Calculated properties

Task: estimate the LAK result for Sr<sub>2</sub>CaPbO (P4/mmm) (remark: doubtful: so small a gap may close between the k-points).
Answer: calculated band-gap energy 0.1 eV

Task: estimate the PBEsol result for the (110) WMoGe<sub>2</sub>Si<sub>2</sub> surface (C2/m) (9.0-Å-thick slab).
Answer: surface energy σ 2.1 J m-2

Q: What does PBE give for a (101)-cut slab of AgIn<sub>2</sub> (slab thickness of about 9 Å)?
A: The work function φ is 4.0 eV.

Task: estimate the PBE+D3(BJ) result for Sn<sub>2</sub>SSe<sub>3</sub> (Cm).
Answer: formation energy per atom -0.4 eV/atom

Task: estimate the r²SCAN result for Sc<sub>3</sub>AlN<sub>4</sub> (P2/c).
Answer: average nearest-neighbor distance around Al (CN = 6) 2.141 Å

Task: estimate the MACE-MPA-0+D3(BJ) (machine-learned potential) result for HfZrSi<sub>2</sub>O<sub>8</sub> (I-4m2).
Answer: average volume per atom 11 Å³/atom

Q: What does PBE give for the (11-20) surface of AlB2-type CaGa2 (P6/mmm) (10.8 Å film)?
A: The work function φ is 4.0 eV.

Task: estimate the PBE result for a (100)-cut slab of titanium trialuminide (around 10 angstroms thick, outermost aluminum swapped out for cobalt).
Answer: average nearest-neighbour interatomic distance 2.501 Å, geometric thickness (center to center of the outermost atoms) 7.581 Å and distance from a substituent to the closest unsubstituted atom of the slab 2.334 Å